Calculated properties

Hf3SnS8 (space group P2, monoclinic) by DFT (r2SCAN) => volume 22.1 Å³ per atom
YbPdLi4 (space group F-43m, cubic) by r²SCAN+SOC => volume 17.8 Å³ per atom
Zn2PbO4 (space group Fd-3m, cubic) by hybrid DFT (HSE06) => volume 12.2 Å³ per atom
Ir3WO8 (space group Immm, orthorhombic) by SevenNet-l3i5 (machine-learned potential) => volume 11.3 Å³ per atom
Sn2Cd3STe4 (space group R3m) by DFT (PBEsol) => volume 34.4 Å³ per atom
Lu2MnCo2 (space group Immm, orthorhombic) by DFT (PBEsol) => volume 16.0 Å³ per atom
CdPSeS2 (space group C2/m, monoclinic) by rVV10 => volume 24.1 Å³ per atom
Mo3Ge2Si4 (space group C222, orthorhombic) by DFT (PBEsol) => volume 13.8 Å³ per atom